compound; space group; theory; result
NaLiF2; R-3m, #166; r²SCAN+SOC; "valence-band spin splitting 0.00 meV; valence-band spin-splitting constant 0.00 eV Å; SOC-induced conduction-band spin splitting 0.00 meV; CB spin-splitting coefficient α 0.00 eV Å"
CsHSeO3; P-1, #2; r²SCAN+SOC; "valence-band spin splitting 0.00 meV; valence-band spin-splitting constant 0.00 eV Å; SOC-induced conduction-band spin splitting 0.00 meV; CB spin-splitting coefficient α 0.00 eV Å"
CaAsO3; P-1, #2; r²SCAN+SOC; "valence-band spin splitting 0.00 meV; valence-band spin-splitting constant 0.00 eV Å; SOC-induced conduction-band spin splitting 0.00 meV; CB spin-splitting coefficient α 0.00 eV Å"
CaBiSbO6; P-31c, #163; r²SCAN+SOC; "valence-band spin splitting 0.00 meV; valence-band spin-splitting constant 0.00 eV Å; SOC-induced conduction-band spin splitting 0.00 meV; CB spin-splitting coefficient α 0.00 eV Å"
Cs3BeF5; I4/mcm, #140; r²SCAN+SOC; "valence-band spin splitting 0.00 meV; valence-band spin-splitting constant 0.00 eV Å; SOC-induced conduction-band spin splitting 0.00 meV; CB spin-splitting coefficient α 0.00 eV Å"
NaInP2S7; C2, #5; r²SCAN+SOC; "valence-band spin splitting 0.00 meV; SOC-induced conduction-band spin splitting 1 meV"
C18H17ClFNOS; P2_1, #4; r²SCAN+SOC; "valence-band spin splitting 0.00 meV; SOC-induced conduction-band spin splitting 0.00 meV"
rock-salt LaN; -; r²SCAN+SOC; "valence-band spin splitting 0.00 meV; valence-band spin-splitting constant 0.00 eV Å; SOC-induced conduction-band spin splitting 0.00 meV; CB spin-splitting coefficient α 0.00 eV Å"
C4H7N3O; P21/c; r²SCAN+SOC; "valence-band spin splitting 0.00 meV; valence-band spin-splitting constant 0.00 eV Å; SOC-induced conduction-band spin splitting 0.00 meV; CB spin-splitting coefficient α 0.00 eV Å"
AsIO5; Cc, #9; r²SCAN+SOC; "valence-band spin splitting 5 meV; valence-band spin-splitting constant 0.18 eV Å; SOC-induced conduction-band spin splitting 12 meV; CB spin-splitting coefficient α 0.19 eV Å"
SnSe; I4/m; r²SCAN+SOC; "valence-band spin splitting 0.00 meV; valence-band spin-splitting constant 0.00 eV Å; SOC-induced conduction-band spin splitting 0.00 meV; CB spin-splitting coefficient α 0.00 eV Å"
SrAlON; Pca2_1, #29; r²SCAN+SOC; "valence-band spin splitting 7 meV; SOC-induced conduction-band spin splitting 0.00 meV"